[PBE] Mg₂PCl (P3m1, no. 156), (112̄0) slab, d_slab = 11.9 Å: electron affinity (EA) = 3.46 eV